With r2SCAN + Landauer transport, we obtain for solute O at the asymmetric Σ75 (3 -4 0)/(2 -11 10) interface between two CsCl-type NiAl grains misoriented by 52.2° (putative ground state, 4.88 solutes/nm²) (remark: this method missed its lab check on pure metals' clean boundaries; the solute changed the boundary's structure; a lower structure may exist; may not be converged) a segregation-induced change in GB specific resistance of 0.564 fΩ m², an ASR (area-specific resistance) of 1.29 fΩ m², an electron reflection coefficient R (mean), (3 -4 0) side incidence of 56.8 %, an electron reflection coefficient R (mean), (2 -11 10) side incidence of 57.2 % and a Landauer G/A of 0.4430 ×10¹⁵ S/m². With PBEsol + Landauer transport, we obtain for F at the Σ = 9 (114)[1-10] symmetric tilt grain boundary in bcc Mo (interstitially segregated, 4.75 solute atoms per square nanometre) (remark: the same calculation in r2SCAN missed its lab check on pure metals' clean boundaries) a segregation-induced change in GB specific resistance of 0.326 fΩ m², an ASR (area-specific resistance) of 1.17 fΩ m², a mean electron reflectance of 59.7 % and a Landauer G/A of 0.5113 ×10¹⁵ S/m². Calculations on interstitial O at the asymmetric 64° grain boundary (8 -9 1 12)/(3 2 -5 -18) in hcp Ru (site ranked 1 of 159 from the most stable by a learned potential, 0.8 solute atoms per nm²) with r2SCAN + Landauer transport (remark: this method missed its lab check on pure metals' clean boundaries) yield a segregation-induced change in GB specific resistance of 0.009 fΩ m², an ASR (area-specific resistance) of 0.701 fΩ m², an electron reflection coefficient R (mean), (8 -9 1 12) side incidence of 53.8 %, an electron reflection coefficient R (mean), (3 2 -5 -18) side incidence of 55.7 % and a Landauer G/A of 0.7811 ×10¹⁵ S/m². With PBEsol + Landauer transport, we obtain for titanium at the symmetric [1-10] tilt boundary Σ3 (112) of fcc copper (replacing Cu, 3.19 solute atoms per nm²) (remark: the same calculation in r2SCAN missed its lab check on pure metals' clean boundaries; may not be converged) a segregation-induced change in GB specific resistance of 0.374 fΩ m², an ASR (area-specific resistance) of 0.478 fΩ m², a mean electron reflectance of 35.1 % and a Landauer G/A of 0.7332 ×10¹⁵ S/m².